TS for N hopping inward at the stepped Mo(321) face, the most weakly bound atom of an adsorbed layer of 5.4 N atoms/nm² (3 per cell), with the others left on the surface, between its most stable site on the surface and that up to 2.15 Å deep by rev-vdW-DF2 (remark: a whole plane shifted sideways, so it may depend on the slab's size; the highest saddle may be that of a move along the surface; the saddle leads to a state with another adatom moved) → vibrational frequency of N in the fixed host (lower of two modes across the path) 362 cm⁻¹, vibrational frequency of N in the fixed host (higher of two modes across the path) 615 cm⁻¹